Simulation summary

According to r²SCAN+U ΔSCF, scaled to measurement, Na₃B₇O₁₂ (space group I4̄3d) has an energy of Eu²⁺'s lowest 4f-5d absorption of 2.82 eV and an energy of Eu²⁺'s 5d-4f emission of 2.57 eV.